First-principles data

According to CCSD(T) with measured sublimation enthalpies, the reaction Rh(hfac)(CO)2(g) + 1/2 H2(g) + 2 O2(g) → Rh(s) + CF3CHO(g) + CF2O(g) + 2 CO2(g) + 2 CO(g) + HF(g) (hfac: hexafluoroacetylacetonate) has a 298 K reaction enthalpy of -8.27 eV. According to rev-vdW-DF2, the bond scission of adsorbed RuH2(PF3)3 that gives RuH2(PF3)2* and PF3* on the Al-terminated (100) surface of RuAl (remark: this method puts whole depositions too far uphill; an adsorbate has partly split) has an energy of reaction with all species adsorbed separately of -2.54 eV. At the harmonic transition-state theory on r2SCAN+rVV10//rev-vdW-DF2 level, the surface reaction cyclo[CH(SiI2)CHCHCHCH]* → cyclo[CH(SiI)CHCHCHCH]* + I* over the Si-terminated (110) plane of Mo3Si (remark: the same calculation in rev-vdW-DF2 missed its lab check on barriers) shows a lg(k_fwd/s⁻¹) at 200 °C of 9.1, a lg(k_fwd/s⁻¹) at 300 °C of 9.7, a lg(k_fwd/s⁻¹) at 400 °C of 10.1 and a log10 k_b (s⁻¹ per site, unit coverages) at 300 °C of 10.7. According to PBE0-D3(BJ), the gas-phase reaction Bi(NEt2)3 → Bi(NHEt)(NEt2)2 + C2H4 (remark: not checked against measurements) has a ΔH‡_298K for a single step of 239.2 kJ mol⁻¹ and a single-step entropy of activation, ΔS‡, at 298 K and 1 bar of -10 J/(mol K). At the rev-vdW-DF2 level, the elementary step SiCl3CH3* → SiCl2CH3* + Cl* on the Ni-terminated (100) surface of δ-Ni2Si (axes b < a < c) shows a silicon-chlorine distance in the activated complex (bond being broken) of 2.18 Å, a magnitude of the TS imaginary frequency with the slab atoms held fixed of 78 cm^-1, a net adsorbate charge at the transition state from Bader analysis of -0.17 e and a zero-point energy correction to the forward activation energy of -0.01 eV. At the PBEsol + Landauer transport level, S segregated to the Σ11 (113)[1-10] symmetric tilt GB in face-centred cubic Cu (substituting for Cu, 3.14 solute atoms per nm²) (remark: the same calculation in r2SCAN missed its lab check on pure metals' clean boundaries; may not be converged) shows a ΔRA relative to the clean boundary of 0.392 fΩ m², an area-specific resistance of 0.457 fΩ m², a mean electron reflection probability of 34.1 % and an areal Landauer conductance of 0.7473 ×10¹⁵ S/m². At the PBE0-D3(BJ)/SMD//B3LYP-D4 level, the aqueous cleavage of the Si-O bond of Si(OH)2-O in the ring Si(OH)2O(Si(OH)2O)2 (a cluster model of strained SiO2) by water (3 further explicit waters, in pure water, associative path) (remark: this method missed its lab check; in ωB97M-V/SMD it lies below a neighboring minimum, so is no barrier from that side) shows a free energy of TS1 with respect to the isolated reactants at 25 °C (Si–O formation with 2 H transfers) of 64.6 kJ mol⁻¹. According to RPBE on rescaled r2SCAN geometries (VASP), Cd_Al at the (111) intrinsic stacking fault in aluminum in #225 (remark: not checked against measurements) has a segregation energy at the site closest to the fault plane (negative = bound) of -0.028 eV. According to r2SCAN+rVV10, a Cl atom (in ClMoO; bonded to Mo) of reacted MoOCl4 (split into ClMoO (on Ru) and 3 × Cl (on Ru)) on bare Ru(0001) (coverage 0.99 per nm²) (remark: other products may be lower) has an internuclear distance of the chlorine-molybdenum bond of 2.28 Å and a vertical offset Δz from the highest non-H atom of the pre-adsorption surface of 3.5 Å. According to rev-vdW-DF2//r2SCAN+rVV10, the reaction pyrrole → C4H4N* + H* (by C-H scission, on the surface's metal atoms) on pristine (100) surface of TiN (1.16 nm² cell) (remark: not checked against measurements) has a ΔE, separated reactants → adsorbed products of 0.25 eV. At the r2SCAN+rVV10 level, one Br atom on free-standing graphene with a single C vacancy (at the transition state for passing through) shows a frozen-sheet ν̃_harm of the highest guest mode of 383 cm^-1, a 2nd largest harmonic wavenumber from the guest-only partial Hessian (sheet frozen) of 342 cm^-1 and a harmonic wavenumber of the guest with the sheet held still (3rd highest mode, negative if imaginary) of -167 cm-1. At the r2SCAN+rVV10 level, the reaction Si-Si + HF → Si-F + H-Si of one molecule with one Si-Si bond in a-SiO_x with x = 1.5 (simulation cell: Si44O66) (at one 2.32 Å bond picked as typical, with the attacked Si bonded to 3 O and 1 Si, and the leaving Si to 2 O and 2 Si at angles of 97°, 109° and 130° to the bond) (remark: the glass is a bond-switching model; other bonds change too; the highest of 2 saddles; leaves out any barrier to the bond's final parting; a higher saddle may lie on the way) shows a ZPE correction to the barrier measured from the separated reactants (free gas and empty glass) of -0.06 eV. At the B2GP-PLYP-D3(BJ)//ωB97X-D3(BJ) level, the gas-phase dissociative ionization e⁻ + AlMe(vinyl) → AlMe⁺ + C2H3 + 2 e⁻ (remark: not checked against measurements) shows a thermochemical threshold at 0 K of 9.96 eV. According to PBEsol ΔSCF on r2SCAN+rVV10 geometries, a C atom (in C6H18HfN3; bonded to 2 H, N and C; one of 2 alike) of the adsorbed product of the step N-Hf(NEtMe)3* + NH3 → N-Hf(NH2)(NEtMe)2* + HNEtMe (earlier: Hf(NEtMe)4 binds at N-H and loses NEtMe as HNEtMe) on Si3N4(0001) (β phase, NH2: 6.0 nm⁻², NH: 6.0 nm⁻²) (coverage 0.67 per nm²) (remark: its lab check passed, but had no case like this; the product may have lower forms) has a C 1s binding energy (referenced to the vacuum level of the adsorbate-free surface, calibrated to one measured line) of 289.21 eV. At the ωB97M-V/SMD//B3LYP-D4 with no outer waters level, [Ag(CN)(H2O)2] in aqueous solution (distorted T-shaped, singlet, ligand bound by 1 C; ligand, in any protonation state: cyanide) shows a WBI(Ag–C_ligand) of 0.53, a smallest Ag–O(water) Wiberg bond index (WBI) of 0.04 and a greatest Ag–O_w Wiberg index among the water ligands of 0.13. At the DFT (r2SCAN) level, an O atom (bonded to 2 In and 1 Ga at 1.81 to 2.17 Å) in amorphous indium gallium oxide with an atomic In:Ga ratio of 1:1 (defect-free, quenched sample 2) (remark: such values missed their lab check; a learned potential made the glass) shows a C_Q(¹⁷O) of 3.95 MHz and a η (EFG) of 0.59.